First-principles data

Sr<sub>2</sub>H<sub>3</sub>Br (space group P-3m1, No. 164), on the lattice of Ba2H3Br by r2SCAN meta-GGA (remark: doubtful: two programs disagree under PBEsol) → signed birefringence (n<sub>ε</sub> − n<sub>ω</sub>) -0.077
SrMg<sub>2</sub>H<sub>6</sub> (space group P4/mmm, No. 123) by DFT (PBEsol) (remark: doubtful: two programs disagree under PBEsol) → signed birefringence (n<sub>ε</sub> − n<sub>ω</sub>) -0.120
SrCaNCl (space group R3m, No. 160) by r2SCAN meta-GGA (remark: doubtful: two programs disagree under PBEsol) → signed birefringence (n<sub>ε</sub> − n<sub>ω</sub>) -0.088
RbNa<sub>4</sub>CuO<sub>2</sub>Se (space group P4/mmm, No. 123), on the lattice of KNa4CuO2Se by r2SCAN meta-GGA (remark: doubtful: two programs disagree under PBEsol) → signed birefringence (n<sub>ε</sub> − n<sub>ω</sub>) 0.024
HgZn<sub>3</sub>Se<sub>4</sub> (space group P-43m, No. 215), on the lattice of HgZn3S4 by DFT (PBEsol) → signed birefringence (n<sub>ε</sub> − n<sub>ω</sub>) 0.000, lowest zone-center optical phonon frequency (negative if imaginary) -32.04 cm-1
Zn<sub>2</sub>SiO<sub>4</sub> (space group I-42m, No. 121) by DFT (PBEsol) → signed birefringence (n<sub>ε</sub> − n<sub>ω</sub>) -0.007; vs expt.: Zn2SiO4 (rhombohedral, R-3): size of the birefringence = 0.02
NaBaSeF (space group P4/nmm, No. 129) by r2SCAN meta-GGA (remark: doubtful) → signed birefringence (n<sub>ε</sub> − n<sub>ω</sub>) -0.085
MgZn4S5 (space group R3m) by DFT (PBEsol) → signed birefringence (n<sub>ε</sub> − n<sub>ω</sub>) -0.028
LaYCu2S4 (space group P-3m1) by r2SCAN meta-GGA (remark: doubtful: two programs disagree under PBEsol) → signed birefringence (n<sub>ε</sub> − n<sub>ω</sub>) 0.193
NaO (space group P-6m2, No. 187) by DFT (PBEsol) (remark: doubtful: two programs disagree under PBEsol) → signed birefringence (n<sub>ε</sub> − n<sub>ω</sub>) 0.121
Sc<sub>2</sub>InAlN<sub>4</sub> (space group R3m, No. 160) by DFT (PBEsol) (remark: doubtful: two programs disagree under PBEsol) → signed birefringence (n<sub>ε</sub> − n<sub>ω</sub>) -0.040
ScInO3 (space group R-3) by DFT (PBEsol) (remark: doubtful: two programs disagree under PBEsol) → signed birefringence (n<sub>ε</sub> − n<sub>ω</sub>) -0.064
LaBiAl<sub>2</sub>O<sub>6</sub> (space group R3, No. 146), +3% biaxial strain in the (0001) plane, other dimensions held by DFT (PBEsol) (remark: doubtful) → signed birefringence (n<sub>ε</sub> − n<sub>ω</sub>) -0.049
RbSrCaO<sub>6</sub>I (space group R3, No. 146) by DFT (PBEsol) (remark: doubtful: two programs disagree under PBEsol) → signed birefringence (n<sub>ε</sub> − n<sub>ω</sub>) 0.035
vacancy-ordered double perovskite Rb<sub>2</sub>PbCl<sub>6</sub>, on the lattice of Rb2PoCl6 by DFT (PBEsol) → signed birefringence (n<sub>ε</sub> − n<sub>ω</sub>) 0.000, lowest zone-center optical phonon frequency (negative if imaginary) -25.45 cm-1
Mg<sub>2</sub>CdZn<sub>2</sub>S<sub>5</sub> (space group I-4m2, No. 119) by DFT (PBEsol) → signed birefringence (n<sub>ε</sub> − n<sub>ω</sub>) -0.034